Q: What does r²SCAN+rVV10 give for a free-standing (100) slab of antipolar orthorhombic (Pbca) Hf$_{0.5}$Zr$_{0.5}$O$_2$ with 7 cation layers (hkl relative to a 10.0 Å × 5.2 Å × 5.1 Å cell, alternating Hf and Zr cation planes, unpassivated) (remark: not checked against measurements)?
A: The mean d(M–O_2c) on the higher-E$_{vac}$ face is 2.04 angstrom, the ⟨q$_{Bader}$⟩ of O bound to 2 cations at the higher-E$_{vac}$ surface is -1.27 e, the mean d(M–O_3c) on the higher-E$_{vac}$ face is 2.10 angstrom, the ⟨q$_{Bader}$⟩ of O bound to 3 cations at the higher-E$_{vac}$ surface is -1.33 e, the mean d(M–O_4c) on the higher-E$_{vac}$ face is 2.24 angstrom and the ⟨q$_{Bader}$⟩ of O bound to 4 cations at the higher-E$_{vac}$ surface is -1.35 e.

Q: What does r²SCAN+rVV10 give for a Pca2_1 HfO$_2$ (101) slab in vacuum (12 cation layers) (polarization along the c axis, (1×2) surface cell, 1 O²⁻ added to the positive side and 1 removed from the negative side per 73 Å²) (remark: not checked against measurements)?
A: The mean bond distance from O to its 2 nearest-neighbor cations at the surface the polarization points toward is 1.99 angstrom, the mean Bader partial charge on oxygen atoms bridging 2 cations at the face toward which the polarization points is -1.26 e, the mean bond distance from O to its 3 nearest-neighbor cations at the surface the polarization points toward is 2.11 angstrom and the mean Bader partial charge on oxygen atoms bridging 3 cations at the face toward which the polarization points is -1.32 e.